When the oxidative addition of the H3Si–NH2 bond to CF2 is calculated with CCSD(T) at the basis limit, the entrance-channel well depth is -21.84 kJ/mol, the E(TS) − E(separated reactants) for insertion is 16.05 kJ/mol and the ΔEr is -159.84 kJ/mol.